Simulation summary

FrRb2Ag3As2 (#166) / MS2 / electron effective mass: 0.29 m_e
CaNi3Zn2 (#191) / PBEsol (remark: without LO-TO splitting) / highest zone-center phonon: 302 cm-1
TiNbMoSi5 (#123), fixed TiNbMoAl5 cell / HSEsol / calculated band gap: 0.00 eV
CsCN (#59) / r²SCAN / electron effective mass: 0.96 m_e